Simulation summary

SnNa₂Br₄ (Cmmm), lead atom occupying a tin lattice site, 1-in-4 replacement / AM05 / theoretical maximum gap around the Fermi energy: 2.769 eV / theoretical E_gap (HOMO-LUMO): 2.769 eV
Sn₆Au₃Ni₂Co(100) slab (C2/m), thickness t = 12.7 Å / HSE03 (remark: doubtful: it includes the strain energy of another functional's geometry) / γ_surf: 1.14 J m⁻²
InYSe₃ (R3m), 2D sheet, 3L / HSE06+D3(BJ) (remark: doubtful: the run may have ended in a false, metastable or unconverged electronic or spin state) / theoretical electronic band gap: 0.27 eV
PdSe6I2, sheet / rVV10 / ionization potential (IP): 5.61 eV
Sc6Te3S2 (C2) / r2SCAN (remark: doubtful: the cell and its end members may not have kept one structure) / ΔE_mix vs. C2/m Sc₆S₅ and C2/m Sc₆Te₅: 34.71 meV/atom
L12 Mg3In (Pm-3m) / HSE06 / density of states within about 0.4 eV of the Fermi energy: 0.303 states/eV per atom
TiNb3 (P4/mmm) / PBEsol / bulk modulus: 165 GPa
TiHf₂C₃ (P3̄m1), phosphorus atom occupying a carbon lattice site (site 3 of 4), 1-in-24 replacement / HSE06 / density of states within about 0.4 eV of the Fermi energy: 0.109 states/eV per atom
BiAu, (101̄0) slab, approximately 12 Å thick / r2SCAN / WF: 3.94 eV
Al₂Pt₃Sc (P6₃/mmc) / r2SCAN / density of states within about 0.4 eV of the Fermi energy: 0.265 states/eV per atom
VPt (P4/mmm), (101) surface, 15.4 Å film / r2SCAN+D3(BJ)-ATM / WF: 5.06 eV
Y₃As₂Bi (P3̄m1), neutral vacant bismuth site, relative to the pure elements, supercell of 24 atoms / r2SCAN+SOC (remark: doubtful: it includes the strain energy of another functional's geometry) / E_form: 2.64 eV
Nb₂ZrN₃ (P6̄m2), neutral niobium-on-zirconium antisite defect, 48-atom supercell / HSE12s / density of states within about 0.4 eV of the Fermi energy: 0.248 states/eV per atom
chromium gallium carbide (R3̄m), neutral gallium-on-chromium antisite defect, relative to the pure elements, supercell of 28 atoms / PBEsol / E_form: 1.83 eV
Cu₂Sr₂O₃ (C2/m) / PBEsol / volume: 17.9 Å³ per atom
Na2HgSe2 (I4/mmm) / SCAN / theoretical lowest direct bandgap: 1.683 eV
W₃Ti (R3̄m) / HSE06 / theoretical electronic band gap: 0.00 eV
SnPbSSe(112̄0) slab (R3m), thickness t = 6.3 Å / r2SCAN (remark: doubtful: the cells may differ in a second way, such as a distortion that only some of them made, so their differences needn't come from the stated change) / ionization potential (IP): 4.46 eV
HgCd₄SeTe₄ (I4̄), arsenic atom occupying a tellurium lattice site, 1-in-12 replacement / PET-OMAD-S (machine-learned potential) / ΔE_sub: 1.03 eV
GaPtCoMn, (110) slab, thickness ~8 Å, Ir replacing the outermost Co atoms / r2SCAN / magnetization M: 1.23 μ_B/atom
SnNi₂Zr₂ (P4₂/mnm), neutral vacant tin site, 40-atom supercell / r2SCAN+rVV10 / density of states within about 0.4 eV of the Fermi energy: 0.604 states/eV per atom
ZnHg₂S₃(100) slab (Cmc2₁), thickness t = 12.1 Å / HISS / electron affinity χ: 4.32 eV
ZnCd₂SeTe₂ (I4̄m2) / rVV10 (remark: doubtful: it includes the strain energy of another functional's geometry) / enthalpy of formation: -0.44 eV atom⁻¹
La2Ti2O7, (110) film, about 12 Å thick (on the ordered crystal's own axes), with S for the outermost O / HSE06 / electron affinity χ: 2.77 eV
MgZn3Ag2F10 (Cm) / HSE06 / enthalpy of formation: -2.35 eV atom⁻¹
Zr2Sn3S3Se7 (Cm) / rVV10 / theoretical electronic band gap: 0.00 eV
Rh2O3(II)-type aluminum(III) oxide / B1WC / theoretical maximum gap around the Fermi energy: 7.144 eV / theoretical E_gap (HOMO-LUMO): 7.144 eV [experimental value: Al2O3 (phase not stated): band gap = 9.1 eV (single crystal, from linear temperature dependence to 0 K, VUV reflectance)]
Ba2Sr3Ca (Amm2) / HSE06 / volume: 58.5 Å³ per atom
CuAgY (I4mm), strontium atom occupying an yttrium lattice site, 1-in-9 replacement / mBEEF (remark: doubtful: it includes the strain energy of another functional's geometry) / ΔE_sub: 1.15 eV
InHg₂CuSe₄(010) slab (Cm), thickness t = 4.2 Å / HSE06 / ionization potential (IP): 5.88 eV
NaO (Immm), (010) surface, 14.5 Å film / HSE06 / γ_surf: 0.51 J m⁻²
tetratantalum hafnium pentacarbide(001) slab (I4/m), thickness t = 8.9 Å / TASK (remark: doubtful) / density of states within about 0.2 eV of the Fermi energy: 0.272 states/eV per atom